Computed values

Q: What does PBEsol give for Ca2TiSnO6 [P4mm] (on the lattice of Pb2TiSnO6)?
A: The computed smallest valence-to-conduction band gap at the same k-point is 2.391 eV.

Q: What does PBE give for ordered Cd0.5Hg0.5Te [No. 156]?
A: The average volume per atom is 36.6 Å^3/atom.